crystal, case, method, remark, result
amorphous Si28B24N54C8H10 cell representing SiBCN with 8 at.% H, "reaction Si-N + H2 → Si-H + H-N of one molecule with one Si-N bond, 3 typical bonds, averaged", r2SCAN on r2SCAN+rVV10 geometries, the same calculation in r2SCAN+rVV10 missed its lab check on reaction energies; the glass is a bond-switching model; this glass's gap and easiest reactions may be those of defects; many such bonds gave no path; at some sites the attacked bond doesn't fully break, "ΔE_rxn (vs. free molecule + empty glass, negative = favourable) 1.60 eV"
amorphous WO3 with 4.1 OH per nm² (a model of tungsten's native oxide), "reaction butanal → C4H7O* + H* (as an enolate), 1.46 nm² cell", r2SCAN+rVV10, not checked against measurements; one patch of a glass that a learned potential made, "reaction energy to the adsorbed products, relative to the separated reactants -0.30 eV"
amorphous Al2O3 with 7.2×10¹⁴ OH/cm², "reaction [C3H7O]* + MoCl5 → Cl* + [C3H7O]MoCl4 at a full inhibitor layer of isopropanol (bound by iPrOH + OH* → C3H7O* + H2O; 3.6 per nm²), less one molecule per cell,, 1.11 nm² supercell", optB88-vdW//r2SCAN+rVV10, not checked against measurements; one patch of a glass that a learned potential made; the slab has a lower form, "reaction energy to the adsorbed products, relative to the separated reactants -1.56 eV; ΔE, separated reactants → separated products -0.44 eV"
elementary step CH3C(C)CHC(C)CH2* + * → CH3C(C)CH* + CH2CC* on Ru(10-15), -, rev-vdW-DF2, not checked against measurements, ΔE_rxn (species adsorbed separately) 0.24 eV
SiHI2* dissociation to SiI2* and H* on NiSi(010) with mixed Ni/Si termination (indexed with b < a < c), -, optB88-vdW//rev-vdW-DF2, not checked against measurements; a bond is so stretched that an adsorbate may be little more than its pieces, ΔE_rxn (species adsorbed separately) -0.76 eV
RhCl2* → RhCl* + Cl* on Al/Rh-terminated RhAl(110), -, r2SCAN+rVV10//rev-vdW-DF2, this method puts whole depositions too far uphill, ΔE_rxn (species adsorbed separately) 0.18 eV
"elementary step cyclo[CH(SiCl3)CHCHCHCH]* → C5H5* + SiCl3* on TiSi(210) (Si termination, cell axes b < c < a)", -, optB88-vdW//rev-vdW-DF2, not checked against measurements, ΔE_rxn (species adsorbed separately) -1.73 eV
the reaction BN(C(CH3)(NCH3))(CH3)* → Me-amd* + B* on Rh(111), "Me-amd: N,N'-dimethylacetamidinate", rev-vdW-DF2, not checked against measurements, ΔE_rxn (species adsorbed separately) 1.00 eV
reaction Mo(Cp)* + H* → Mo* + CpH* on Si-terminated Mo3Si(110), -, rev-vdW-DF2, this method puts whole depositions too far uphill, ΔE_rxn (species adsorbed separately) 1.74 eV
CH2OH* → CHOH* + H* on N/Ti-terminated TiN(100), -, optB88-vdW//rev-vdW-DF2, not checked against measurements, ΔE_rxn (species adsorbed separately) 1.18 eV
amorphous Ta2O5 with 4.7×10¹⁴ OH/cm², "reaction BuPO3H2 → O2P(OH)Bu* + H* (by O-H scission; BuPO3H2 = butylphosphonic acid), 1.27 nm² supercell", r2SCAN+rVV10, not checked against measurements; one patch of a glass that a learned potential made; the slab has a lower form, "reaction energy to the adsorbed products, relative to the separated reactants -1.96 eV"
the reaction SiH2Cl* → SiH2* + Cl* on Mo/Si-terminated tetragonal MoSi2(110), -, rev-vdW-DF2, not checked against measurements, ΔE_rxn (species adsorbed separately) -0.52 eV
the reaction RuF4* → RuF3* + F* on Al-terminated RuAl(100), -, r2SCAN+rVV10//rev-vdW-DF2, this method puts whole depositions too far uphill, ΔE_rxn (species adsorbed separately) 0.58 eV
bare W(110) surface, "reaction SiMe3(OMe) → SiMe3* + OMe* (SiMe3(OMe) = methoxytrimethylsilane), 1.13 nm² supercell", r2SCAN+rVV10, not checked against measurements, "reaction energy from the separated reactants to the adsorbed products, with the surface annealed -2.23 eV"
bare Cu(111) surface, "reaction SiH2(NEt2)2 → SiH(NEt2)2* + H* (SiH2(NEt2)2 = bis(diethylamino)silane), 1.48 nm² supercell", rev-vdW-DF2//r2SCAN+rVV10, not checked against measurements, "reaction energy from the separated reactants to the adsorbed products, with the surface annealed -1.47 eV"
bond scission of adsorbed CH3CC that gives CH2CC* and H* on molybdenum (111), -, r2SCAN+rVV10//rev-vdW-DF2, not checked against measurements, ΔE_rxn (species adsorbed separately) -0.41 eV
CHNCC* → CCNC* + H* on Al/Co-terminated CoAl(110), -, RPBE//rev-vdW-DF2, not checked against measurements, ΔE_rxn (species adsorbed separately) -0.15 eV
"loss of one H atom from adsorbed CHNH2 to the surface, forming CNH2* and H*, on Al-terminated Al3Ta(110)", -, RPBE//rev-vdW-DF2, not checked against measurements, ΔE_rxn (species adsorbed separately) 0.82 eV
Ta(NH2)Cl* dissociation to Ta(NH)Cl* + H* over ε-TaN(10-11) with N termination, -, rev-vdW-DF2, this method puts whole depositions too far uphill, ΔE_rxn (species adsorbed separately) -0.98 eV
a-SiO_x with x = 1.5 (simulation cell: Si44O66), "reaction Si-O + HF → Si-F + H-O of one molecule with one Si-O bond, at one 1.65 Å bond picked for a low product, with the attacked Si bonded to 2 O and 2 Si, and the leaving O to 2 Si at an angle of 153° to the bond", r2SCAN+rVV10, this method missed its lab check on reaction energies; the glass is a bond-switching model, "ΔE_rxn (vs. free molecule + empty glass, negative = favourable) -0.70 eV"
otherwise clean mixed-dimer GaP(001)-(2×4) surface, "reaction H* + H* → H2(g) (recombinative desorption) at the two atoms of one dimer (Ga-H and P-H), 2.36 nm² surface cell", RPBE//r2SCAN+rVV10, not checked against measurements; the surface rearranged as it relaxed, reaction energy to the separated products 0.28 eV; pre-desorption reaction energy (to adsorbed products) 0.32 eV; energy of desorption of the gaseous product -0.04 eV
elementary step CH3N(CH3)CH2C(CH2)O* → CH3N(CH3)CHC(CH2)O* + H* on the Ni-terminated (100) surface of δ-Ni2Si (axes b < a < c), -, RPBE//rev-vdW-DF2, not checked against measurements, ΔE_rxn (species adsorbed separately) 0.40 eV
reaction Ti(C6H6)* → Ti* + C6H6* on Si-terminated C54-TiSi2(111), -, optB88-vdW//rev-vdW-DF2, this method puts whole depositions too far uphill, ΔE_rxn (species adsorbed separately) 1.38 eV
the reaction Ir(CH2CHCH2)(CO)3* + H* → Ir(CO)3* + CH3CHCH2* on Ir(211), -, rev-vdW-DF2, this method puts whole depositions too far uphill, ΔE_rxn (species adsorbed separately) -1.68 eV